First-principles data

formula	symmetry	case	functional	remark	result
Nb2Mo2O11	#166	tungsten atom occupying a molybdenum lattice site, 1 in 4	r²SCAN+D3(BJ)	-	calculated widest gap near the Fermi level 2.652 eV; calculated gap between filled and empty levels 2.652 eV
Mn2RuC6N6	#162	neutral nitrogen vacancy defect, 30-atom cell	PBEsol	doubtful: the cell isn't fully relaxed	calculated widest gap near the Fermi level 1.111 eV; calculated gap between filled and empty levels 1.111 eV
BaSrGeO4	#11	neutral native oxygen interstitial, 28-atom cell	HSEsol	-	calculated widest gap near the Fermi level 4.975 eV; calculated gap between filled and empty levels 4.975 eV
SrH4O2I2	#12	selenium atom occupying an iodine lattice site, 1 in 6	HISS	-	calculated widest gap near the Fermi level 2.744 eV; calculated gap between filled and empty levels 2.481 eV; net spin moment of the cell 1 μB; largest spin moment on one atom 0.639 μB
InGa4AsSb4	#8	neutral native arsenic interstitial, 30-atom cell	HSE06	-	calculated widest gap near the Fermi level 0.505 eV; calculated gap between filled and empty levels 0.000 eV
Ga4Se3S	P-6m2	-	HSE06+D3(BJ)	-	calculated widest gap near the Fermi level 1.780 eV; calculated gap between filled and empty levels 1.780 eV
Cd5SSe2Te2	#8	phosphorus atom occupying a selenium lattice site (site 1 of 2), 1 in 6	HSE06	-	calculated widest gap near the Fermi level 1.261 eV; calculated gap between filled and empty levels 0.000 eV
Ga6AlAs7	#146	neutral gallium on the arsenic site (site 3 of 3), 42-atom cell	TASK	-	calculated widest gap near the Fermi level 1.440 eV; calculated gap between filled and empty levels 0.000 eV